[r²SCAN] Rb2ZrCl4Br2 (010) surface (C2/m, monoclinic), 7.2 Å thick film: IP = 7.32 eV
[HSE] Mn2IrAl (110) surface (F-43m, cubic), 6.2 Å thick film: net magnetization = 2.12 μ_B/atom